Mo3S2Se2Te2 (P3m1); r2SCAN+rVV10; average DOS within approximately ±0.2 eV of the Fermi level: 0.367 states/eV per atom
Li2Ga (Cmcm), +1% strain applied along the [010] axis; r2SCAN+SOC; average DOS within approximately ±0.2 eV of the Fermi level: 0.216 states/eV per atom; energy relative to the unstrained structure: 0.262 meV per atom; uniaxial stress σ (positive in tension): 0.503 GPa